Computed values

We ran ωB97M-V/SMD//B3LYP-D4 on the intermediate in the aqueous cleavage of the Si-Ge bond of Si(OH)-Ge at a corner of a ten-atom cage cut from silicon and capped with H, as on a (111) face, with Si elsewhere (a cluster model of SiGe) by OH⁻ (3 further explicit waters, etchant at 1 mol/L, direct path with no adduct; at this point: with the bond broken and a new group on the center) and found that its Si-Ge Wiberg bond order (bond to the leaving group) is 0.12, its intrinsic atomic orbital charge on the central Si is 1.05 e and its intrinsic atomic orbital charge on the leaving Ge is -0.40 e.
We ran ωB97M-V/SMD//B3LYP-D4 on the first transition state in the aqueous oxidation of the Si-Ge bond of Si(GeH3)(OH)2-GeH3 (a cluster model of SiGe) by HO2⁻ (no further explicit waters, etchant at 1 mol/L, multistep oxidation; at this point: Si-O forms and H transfer) and found that its Si-Ge Wiberg bond order (bond to the leaving group) is 0.88, its intrinsic atomic orbital charge on the central Si is 1.19 e, its intrinsic atomic orbital charge on the leaving Ge is 0.14 e and its Si-O Wiberg bond order (forming bond) is 0.15.
We ran ωB97M-V/SMD//B3LYP-D4 on the first intermediate in the aqueous cleavage of the Si-Ge bond of Si(GeH3)(SiH3)(OH)-GeH3 (a cluster model of SiGe) by HF (3 further explicit waters, etchant at 1 mol/L, associative path; at this point: adduct) and found that its Si-Ge Wiberg bond order (bond to the leaving group) is 0.91, its intrinsic atomic orbital charge on the central Si is 0.83 e, its intrinsic atomic orbital charge on the leaving Ge is 0.14 e and its Si-F Wiberg bond order (new bond) is 0.35.